In2PAs [Cm], Se atom occupying a P lattice site (Se(P)) (site 1 of 4), 1 in 8
functional: r2SCAN+D4
substitution energy: 0.2 eV